DFT results

* W2B2C (Imm2): RPA@r²SCAN (remark: doubtful: the cell and its end members may not have kept one structure) formation energy referenced to the Imm2 phases of W2B3 and W2C3 239.9 meV per atom